First-principles data

ZnNiLa$_2$O$_6$ [R$\bar{3}$], (11$\bar{2}$0) face, 5.5 Å film | LDA (remark: doubtful: it includes the strain energy of another functional's geometry) | E$_{surf}$: 1.38 J m-2
Ni$_2$CoTe$_2$ [Ibam], (110) face, 10.3 Å film | r2SCAN+rVV10 | E$_{surf}$: 1.27 J m-2
GaMn$_4$C$_2$As [P$\bar{6}$m2], (11$\bar{2}$0) face, 5.8 Å film | PBEsol | E$_{surf}$: 2.04 J m-2
dititanium nitride [P$\bar{3}$1m], (11$\bar{2}$0) face, 10.2 Å film | BEEF-vdW (remark: doubtful: it includes the strain energy of another functional's geometry) | E$_{surf}$: 2.54 J m-2
CoRh$_2$Mo [I4/mmm], (100) face, 7.5 Å film | r2SCAN+rVV10 (remark: doubtful: it includes the strain energy of another functional's geometry) | E$_{surf}$: 3.24 J m-2
YLaSeS [R3m], (11$\bar{2}$0) face, 12.1 Å film | r2SCAN | E$_{surf}$: 1.03 J m-2
PdRbCsSe$_2$ [Imm2], (010) face, 15.2 Å film | r2SCAN | E$_{surf}$: 0.42 J m-2
TaRh2 [Cmmm], (100) surface, 7.8 Å film | PET-OMAD-S (machine-learned potential) | E$_{surf}$: 2.72 J m-2
Cu2CoBr4 [I-42m], (101) surface, 9.9 Å film | HISS (remark: doubtful: it includes the strain energy of another functional's geometry) | E$_{surf}$: 0.09 J m-2
Ra$_2$GeO$_4$ [I4/mmm], (100) face, 10.1 Å film | r2SCAN+D3(BJ) | E$_{surf}$: 1.09 J m-2
HgTlLiTe$_2$ [C2/m], (110) face, 8.6 Å film | HSE06 | E$_{surf}$: 0.22 J m-2
Cu$_2$AgRu [P3m1], (11$\bar{2}$0) face, 6.6 Å film | BEEF-vdW (remark: doubtful: it includes the strain energy of another functional's geometry) | E$_{surf}$: 1.31 J m-2
AuBa$_3$ [R$\bar{3}$m], (11$\bar{2}$0) face, 13.8 Å film | PET-OMAD-S (machine-learned potential) | E$_{surf}$: 0.31 J m-2
ZrPd4Zn5 [P4/mmm], (110) surface, 4.3 Å film | r2SCAN | E$_{surf}$: 1.37 J m-2
Co$_3$MnB$_2$ [Fmm2], (110) face, 5.4 Å film | r2SCAN | E$_{surf}$: 2.65 J m-2
AlLaSi$_2$ [P$\bar{3}$m1], (11$\bar{2}$0) face, 10.4 Å film | PET-MAD-S 1.6 (machine-learned potential) | E$_{surf}$: 1.00 J m-2